1. Gd on SiGe(110): r2SCAN meta-GGA interfacial energy per unit area (γ_int) -2.74 J/m²
2. Fd-3m LaRu2(110) on F-43m ScAuSn(110): r2SCAN+rVV10 minimum atom–atom distance between film and substrate 2.62 angstrom, interface dipole Δ -0.49 eV
3. LaIr5/SiGe(110) contact: r2SCAN with HSE06 band edges (remark: this method failed its lab check) electron Schottky barrier 0.76 eV, hole Schottky barrier 0.27 eV
4. Ba0.5Pb0.5SnO3–SrZr0.75Hf0.25O3 heterointerface, (001) orientation, at the in-plane lattice constant of Ba0.5Pb0.5SnO3: a dielectric-dependent hybrid + spin-orbit coupling (remark: this method failed a lab check: barrier for electrons) CBO (SrZr0.75Hf0.25O3 − Ba0.5Pb0.5SnO3) 2.629 eV
5. crystalline Pd3Al on a zirconia substrate, with 7 O/nm² at the interface: r2SCAN meta-GGA (remark: a learned potential made the glass) metal work function after separation from the dielectric 5.513 eV, unrelaxed W_sep 3.840 J/m²
6. P63mc beryllium oxide (10-10) on Fdd2 palladium tetrafluoride (010): r2SCAN+rVV10 ideal work of separation 1.35 J/m², minimum atom–atom distance between film and substrate 1.63 angstrom, interface dipole Δ -3.18 eV
7. Ag(111) on Ta-ended TaN(0001) (ε-TaN structure): r2SCAN+rVV10 ideal work of separation 3.57 J/m², min(W_sep, 2γ_metal) 2.48 J/m², wetting angle θ 0 deg, interface distance d_int 2.24 angstrom
8. ScCo/germanium(001) contact: r2SCAN meta-GGA interfacial energy per unit area (γ_int) 0.03 J/m²
9. InAs0.4375P0.5625–In0.625Ga0.375As heterointerface, (001) orientation, at the in-plane lattice constant of AlP0.3125Sb0.6875: HSE06 + spin-orbit coupling CBO (In0.625Ga0.375As − InAs0.4375P0.5625) -0.189 eV, VBO (InAs0.4375P0.5625 − In0.625Ga0.375As) -0.211 eV, calculated band gap of InAs0.4375P0.5625 0.885 eV, calculated band gap of In0.625Ga0.375As 0.485 eV
10. Ga in place of Si at the interface of TiN(001) on Si(001), 1.35×10¹⁴ per cm²: r2SCAN meta-GGA (remark: an idealized interface; this method failed its lab check) electron Schottky barrier height 0.66 eV, φB,p 0.12 eV
11. Fm-3m HfB12(111) on Pnma MoO3(100): r2SCAN+rVV10 with HSE06 band edges (remark: this method failed a lab check: a barrier's change between two metals on one substrate) electron Schottky barrier 0.23 eV, hole Schottky barrier 2.97 eV
12. Fm-3m titanium carbide (100) on P-3m1 GST(0001): r2SCAN+rVV10 minimum atom–atom distance between film and substrate 3.01 angstrom, interface dipole Δ 0.13 eV